{"compound": "orthorhombic Ba3PtSe2", "space_group": "Immm, no. 71", "method": "r2SCAN+rVV10", "energy above the convex hull [meV atom⁻¹]": 68, "cohesion energy [eV/atom]": 4.85, "ρ [g/cm^3]": 6.10, "formation energy with SOC [eV/atom]": -1.778}
{"compound": "trigonal La2Y", "space_group": "P-3m1, no. 164", "method": "DFT-r2SCAN", "net magnetic moment μ [μB per atom]": 0.3}
{"compound": "Zr4Ti", "space_group": "Ibam", "method": "DFT-r2SCAN", "free-carrier plasma frequency [eV]": 2.41, "Fermi velocity vF (rms) [×10⁵ m/s]": 2.25, "ρ0λ product [×10⁻¹⁶ Ω m²]": 20.5, "smallest intraband plasma frequency [eV]": 2.35, "largest principal value of ωp [eV]": 2.49, "ρλ along the most favorable axis [×10⁻¹⁶ Ω m²]": 18.7}
{"compound": "rhombohedral Ca3Ni2Pt7", "space_group": "R-3m, no. 166", "method": "DFT-r2SCAN", "Ca 3d partial density of states at the Fermi level per eV per Ca atom": 0.11, "Ni 3d partial density of states at the Fermi level per eV per Ni atom": 0.62, "Pt 5d partial density of states at the Fermi level per eV per Pt atom": 0.41}
{"compound": "tetragonal CuZnS2", "space_group": "P-4m2, no. 115", "method": "DFT-r2SCAN", "heat of formation [eV/atom]": -0.6}
{"compound": "monoclinic Sr3CuNb2O9", "space_group": "C2/m, no. 12", "method": "DFT-r2SCAN", "first-neighbor distance r(Nb–O) [angstrom]": 1.89, "first-neighbor distance r(Cu–O) [angstrom]": 1.95, "first-neighbor distance r(Sr–O) [angstrom]": 2.57}
{"compound": "triclinic MnAl2(PO4)2(OH)2·8H2O", "space_group": "P-1, no. 2", "method": "r2SCAN+U", "B/G": 1.77, "longitudinal speed of sound [km s⁻¹]": 6.65, "vt [km s⁻¹]": 3.78, "average elastic wave velocity vm [km s⁻¹]": 4.20, "Debye characteristic temperature [K]": 620, "minimum lattice thermal conductivity κ_min [W m-1 K-1]": 1.9}
{"compound": "tetragonal TaI2Br5", "space_group": "I4mm, no. 107", "method": "r2SCAN+rVV10", "spontaneous magnetization [T]": 0.021, "spin polarisation at the Fermi level [%]": -84}
{"compound": "monoclinic Pd2PtAu8", "space_group": "C2/m, no. 12", "method": "DFT-r2SCAN", "R(450 nm) [%]": 53, "R(550 nm) [%]": 57, "R(633 nm) [%]": 61, "R(650 nm) [%]": 61}
{"compound": "Ra3Ni2H12", "space_group": "P-3m1", "method": "DFT-r2SCAN", "number of electrons in occupied 3d states per Ni atom": 8.7, "barycentre of the filled part of the Ni 3d band referenced to the Fermi energy [eV]": -4.01, "number of electrons in occupied 1s states per H atom": 1.4, "barycentre of the filled part of the H 1s band referenced to the Fermi energy [eV]": -4.87}
{"compound": "Nb4AuC2Sb", "space_group": "P-6m2", "method": "DFT-r2SCAN", "Nb 4d partial density of states at the Fermi level per eV per Nb atom": 0.56, "Au 5d partial density of states at the Fermi level per eV per Au atom": 0.10, "C 2p partial density of states at the Fermi level per eV per C atom": 0.048, "Sb 5s partial density of states at the Fermi level per eV per Sb atom": 0.010, "Sb 5p partial density of states at the Fermi level per eV per Sb atom": 0.097}
{"compound": "monoclinic caesium hexachloroantimonate", "space_group": "C2/c, no. 15", "method": "r2SCAN+rVV10 shifted to the HSE06 gap", "refractive index extrapolated to infinite wavelength": 1.82, "high-frequency relative permittivity": 3.30, "index of refraction at 589 nm": 1.86, "long-wavelength birefringence": 0.008, "589 nm birefringence": 0.011, "Abbe number": 23}
{"compound": "hexagonal K3Se2S", "space_group": "P-62m, no. 189", "method": "r2SCAN+rVV10", "avg. Bader vol. (K) [Å3]": 22.8, "avg. Bader vol. (Se) [Å3]": 42.2, "avg. Bader vol. (S) [Å3]": 36.7}
{"compound": "YW2Si2C", "space_group": "P4/mmm", "method": "DFT-r2SCAN", "ħω_p (intraband, unscreened) [eV]": 4.30, "minimum unscreened ħω_p over polarizations [eV]": 3.95, "ħω of the lowest plasmon [eV]": 19.70, "solar-weighted absorptance of an optically thick sample [%]": 45, "luminous transmittance of a 10 nm thick film [%]": 19, "hyperbolic window width [eV]": 0.00}
{"compound": "monoclinic Al3CrO6", "space_group": "Pc, no. 7", "method": "r2SCAN+U", "number of electrons in occupied 3p states per Al atom": 0.7, "mean energy of the filled aluminum 3p states measured from the valence band edge [eV]": -4.82, "number of electrons in occupied 3d states per Cr atom": 4.1, "mean energy of the filled chromium 3d states measured from the valence band edge [eV]": -1.99, "number of electrons in occupied 2p states per O atom": 5.1, "mean energy of the filled oxygen 2p states measured from the valence band edge [eV]": -3.61}
{"compound": "monoclinic K2Li2CeSe4", "space_group": "C2/m, no. 12", "method": "r2SCAN+rVV10", "bandgap pressure coefficient αP [meV/GPa]": 50.7, "calculated ∂Eg/∂(ln V) [eV]": -1.58, "calculated logarithmic volume derivative of the minimum direct bandgap [eV]": -1.57, "modulus of hydrostatic compression [GPa]": 31.1}